[r²SCAN] Cs2Sb2OF10 [P2/c, No. 13]: r²SCAN bandgap excluding SOC = 5.10 eV
[HSE06] Ce2Br5 [P21/m]: calculated direct band gap = 1.22 eV
[r²SCAN] intermetallic Sc8TiGa2 [C2/m, No. 12]: magnitude of the Ga quadrupole coupling constant = 3.54 MHz, Ga NQR frequency ν_NQR (highest line) = 1.97 MHz
[r²SCAN] strontium gold silicide (SrAu4Si2) [Cmmm, No. 65]: interband contribution to ε_2 at 0.5 eV = 32, interband contribution to ε_2 at 0.75 eV = 20, interband contribution to ε_2 at 1 eV = 18, interband contribution to ε_2 at 1.25 eV = 16, interband contribution to ε_2 at 1.5 eV = 15, interband contribution to ε_2 at 2 eV = 14